Computed values

Task: estimate the PET-OMat-S+D3(BJ) (machine-learned potential) result for Rb2SeCl4Br2 (I4/mmm).
Answer: elastic stiffness coefficient c44 10.33 GPa, ν (Hill average) 0.261, longitudinal acoustic velocity (polycrystalline average) 2.694 km/s, polycrystalline transverse sound velocity 1.533 km/s and ΘD (elastic) 163.7 K